First-principles data

Within r2SCAN with HSE06 band edges, a cadmium-on-germanium antisite defect (Cd(Ge)) in wurtz-stannite CdAg2GeS4 (remark: further charges may be stable) is found to have a unpaired electrons (charge 0) of 0.00, a unpaired electrons (charge -1) of 1 and a unpaired electrons (charge -2) of 0.00.
Within r2SCAN, the orthorhombic TiGd2O5(210) surface (outermost layer 3 O, subsurface O) is found to have a moment within spheres of topmost atoms (Gd) of 6.85 μB.
Within r2SCAN, the (110) surface of HoPt2 (Fd-3m) (ending in Pt over HoPt and, on the other side, ending in HoPt over Pt) is found to have a mean surface energy of 1.60 J/m² and a mean tensile surface stress averaged over directions of 0.1 N/m.
Strontium replacing silver (Sr(Ag)) in HfAgCsTe3 (P21/m, #11) was studied in r2SCAN+rVV10 with HSE06 band edges, where its transition level above valence band (+1/0) equals 0.73 eV and its transition level below conduction band (+1/0) equals 0.05 eV.
Within r2SCAN, Ga in dilute solid solution in ordered TiGe0.5Si1.5 (C2221, #20) (remark: it replaces Ge) is found to have a heat of solution at saturation of 0.11 eV and a change of volume of 0.9 Å³ per solute atom.
N on S's site in ZnBe2S3 (Fdd2) (site 16b at 0.02 0.42 0.62, in the growth that favours it most) was studied in r2SCAN with HSE06 band edges, where its formation energy with Fermi level in mid gap equals 1.18 eV.
Within r2SCAN with HSE06 band edges, C on O's site in Pb3GeO5 (P21) (site 2a at 0.2 0.54 0.4) is found to have a transition level above valence band (+4/+2) of 0.55 eV, a transition level below conduction band (+4/+2) of 2.75 eV, a transition level above valence band (-1/-2) of 2.12 eV and a transition level below conduction band (-1/-2) of 1.19 eV.
the C4H8CuN4O8(100) surface (C2/c, #15) (outermost layer H, subsurface CN, from the bulk band edges) was studied in r2SCAN+rVV10, where its electron affinity equals 4.26 eV.